Computed values

CaHfIr (space group P4/nmm), (100) surface, 9.0 Å film by DFT-PBEsol → surface energy 1.3 J/m²
(11-20)-oriented Hf2CSb surface (space group P6_3/mmc, No. 194), thickness t = 8.4 Å by rev-vdW-DF2 (remark: doubtful: it includes the strain energy of another functional's geometry) → surface energy 2.0 J/m²
Ag8Cu (space group C2/m), (001) surface, 10.7 Å film by DFT-r2SCAN → surface energy 1.1 J/m²
(100)-oriented intermetallic WRu3 surface (space group I4/mmm, No. 139), thickness t = 9.5 Å by MACE-MPA-0 (machine-learned potential) → surface energy 2.9 J/m²